ordered Mg₀.₅Zn₀.₅ (Pm3̄m)
functional: r²SCAN
calculated density: 4.308 g/cm3
average distance from each atom to its closest neighbor: 2.821 Å
lattice parameter a: 3.258 Å
mean bond length between the Mg site and its 8 nearest neighbours: 2.821 Å